- lanthanum nickel indium oxide (La$_2$NiInO$_6$) in P2$_1$/c, no. 14: r2SCAN+U average Bader charge of La 2.15 e, average Bader charge of Ni 1.46 e, average Bader charge of In 1.92 e, average Bader charge of O -1.28 e
- Cs3LaHo2Se6 in C2/m: r2SCAN+rVV10 energy separation between the two highest valence bands 0.00 eV